First-principles data

B3LYP-D4/C-PCM gives TS3, H₃PO₄-assisted Si-N hydrolysis of SiF₃-N(CH₃)₂ (SiCN cluster), aq. (3 further explicit waters, etchant at 1 mol/L, associative path; at this point: Si-O breaks and 2 H transfers) a Si-N distance (bond to the leaving group) of 1.877 Å and a magnitude of the imaginary frequency of 53 cm-1.

r²SCAN+rVV10 predicts that the reaction CH3* + H* → CH4(g) (recombinative desorption) at the two atoms of one dimer (Ga-CH3 and As-H) on otherwise clean GaAs(001)-c(4×4)α (the dimer is the middle one of its block, 1.28 nm² cell) (remark: not checked against measurements; the surface rearranged as it relaxed) has a reaction energy (to the separated products) of -0.23 eV, a reaction energy (to the adsorbed products, before desorption) of -0.39 eV and a desorption energy of the gaseous product of 0.16 eV.